DFT results

WMoSeTe₂S (space group #156), biaxial ε∥ = +1%, (0001) plane
functional: rev-vdW-DF2
electron effective mass m*: 0.87 m_0

Ti₃Co₃GeSi₂ (space group #189), biaxial ε∥ = +1.6%, (0001) plane
functional: revTPSS
DOS within ~0.2 eV of EF: 0.847 states/eV per atom

NbP (space group I41md)
functional: PET-OMAD-S (machine-learned potential)
enthalpy of formation: -1.10 eV per atom

CdHgTe₂ (space group #156), biaxial ε∥ = +2%, (0001) plane
functional: PET-OMat-S+D3(BJ) (machine-learned potential)
remark: without LO-TO splitting
highest phonon wavenumber at q = 0 (without LO–TO splitting): 140 1/cm

LaYGa₂O₆ (space group #155), +1% uniaxial strain parallel to [0001]
functional: GGA-PBEsol
volume: 11.4 A^3/atom

LaScTe₃ (space group #156), at the lattice parameters of LaAlTe₃
functional: MACE-MPA-0+D3(BJ) (machine-learned potential)
Hill shear modulus: 6.00 GPa
Hill Young's modulus EH: 17.06 GPa
elastic modulus C11: 41.99 GPa
elastic modulus C12: 26.97 GPa
elastic modulus C13: 35.89 GPa
elastic modulus C33: 65.13 GPa

TaSe₂, freestanding sheet
functional: PET-OMat-S (machine-learned potential)
enthalpy of formation: -0.82 eV per atom

Ti₂VC₃ (space group #71)
functional: GGA-PBEsol
DOS within ~0.2 eV of EF: 0.331 states/eV per atom

trigonal GeSb₄Te₇, biaxial ε∥ = +1.2%, (0001) plane
functional: rev-vdW-DF2
remark: doubtful: the gap is so narrow that the bands may be crossed or inverted
theoretical lowest direct bandgap: 0.098 eV

ZrCr₂MoN₄ (space group #156), ordered, space group P3m1, 6% unlike pairs
functional: MACE-MPA-0 (machine-learned potential)
total energy with respect to the P3m1 configuration with 12% unlike-atom pairs: 7.491 meV per atom

ZrGeO₄ (space group #119)
functional: PBEsol+D3(BJ)-ATM
elastic modulus C33: 260.7 GPa
elastic modulus C44: 37.80 GPa
VRH Poisson's ratio: 0.366
aggregate compressional wave velocity VP: 7.093 km s⁻¹
polycrystalline shear wave velocity: 3.265 km s⁻¹
ΘD (elastic): 474.3 K

Y₂Fe₃Co₄C₃ (space group #191)
functional: GGA-PBE
volume: 11.3 A^3/atom

RuFe₃C₄ (space group #146), (112̄0) plane strained biaxially by -2.25%, remaining dimensions unchanged
functional: PET-OMAD-S (machine-learned potential)
energy relative to the unstrained structure: 16.21 meV per atom
avg. in-plane stress (+ = tension): -14.32 GPa

LaYPt4Ga4 (space group P4mm), at 16 GPa
functional: r²SCAN
remark: doubtful
Fermi-level density of states: 0.501 states/eV per atom

CoNi₂Si₆ (space group #71)
functional: GGA-PBEsol
a-axis length: 3.779 Å
b-axis lattice constant: 5.350 Å
unit-cell parameter c: 11.32 Å
calculated density: 5.005 g/cc
mean NN distance: 2.302 Å
shortest Si–X distance (X in the first shell): 2.295 Å

SnSi₂O₆ (space group #21)
functional: GGA-PBEsol
volume: 16.3 A^3/atom

BaGa₂As₂ (space group #14), biaxial ε∥ = -3%, (010) plane
functional: GGA-PBEsol
remark: doubtful: the result may have an error that comes from the set-up or the analysis
directionally averaged hole effective mass (harmonic mean): 0.500 m_0

NiCu₂Al (space group #10)
functional: PET-OMat-S (machine-learned potential)
bulk modulus B0: 149 GPa

InY₂AlN₄ (space group #115)
functional: HSEsol
theoretical lowest direct bandgap: 1.826 eV

KCaLuH₆ (space group #187)
functional: GGA-PBEsol
remark: without LO-TO splitting
highest phonon wavenumber at q = 0 (without LO–TO splitting): 1413 1/cm

Sn₃SiC₄ (space group #215), biaxial ε∥ = -2.4%, (001) plane
functional: GGA-PBE
calculated density: 6.275 g/cc
mean NN distance: 2.015 Å
shortest Si–X distance (X in the first shell): 1.922 Å
longest Si–neighbour distance in the first coordination sphere: 1.922 Å
strain along the (001) plane normal: 1.969 %

TaGe (space group #225), at the lattice parameters of HfGe
functional: r²SCAN
remark: doubtful
mean Fermi speed: 5.804 10⁵ m/s

Ag (space group Fm-3m)
functional: r²SCAN
VRH Poisson's ratio: 0.368
aggregate compressional wave velocity VP: 3.752 km s⁻¹
polycrystalline shear wave velocity: 1.714 km s⁻¹
ΘD (elastic): 222.4 K
measured: Poisson's ratio 0.37 (fcc, annealed), longitudinal speed of sound 3.7 km/s (isotropic material), transverse speed of sound 1.61 km/s (isotropic), Debye temperature 215 K (fcc, 298 K)

Ti₃Bi (space group #194), biaxial ε∥ = -2%, (0001) plane
functional: AM05
DOS within ~0.2 eV of EF: 1.571 states/eV per atom

L12 AlFe₃ (space group #221)
functional: GGA-PBEsol
a-axis length: 3.599 Å
calculated density: 6.929 g/cc
mean NN distance: 2.545 Å
measured: AlFe3 (DO3, Fm-3m): density 6.72 g/cm³ (listed for Cr-containing AlFe3 (about 5% Cr, minor Mo, Nb, Zr, B))

AgCuNiSn (space group #25)
functional: GGA-PBEsol
DOS within ~0.2 eV of EF: 0.410 states/eV per atom

IrNiSi₂ (space group #25), biaxial ε∥ = +1%, (001) plane
functional: PET-OMAD-S (machine-learned potential)
energy relative to the unstrained structure: 2.577 meV per atom
avg. in-plane stress (+ = tension): 3.272 GPa

Al₂PAs (space group #8)
functional: GFN1-xTB (tight binding)
bulk modulus B0: 69 GPa

ZrGeSiO₆ (space group #3)
functional: rigid-ion Morse (force field)
softest optical mode frequency at q = 0 (negative if unstable): -38.63 1/cm

B₂Al₃As₄Sb (space group #8)
functional: GGA-PBEsol
calculated density: 4.313 g/cc
mean NN distance: 2.272 Å
a-axis length: 6.602 Å
b-axis lattice constant: 3.816 Å
unit-cell parameter c: 16.16 Å
conventional-cell β: 97.74 °

GdNi₂Ga₂Al (space group #191)
functional: PBE+U
total magnetic moment per atom: 0.41 μB per atom

RuB₄ (space group #58)
functional: PET-OMat-S (machine-learned potential)
volume: 8.2 A^3/atom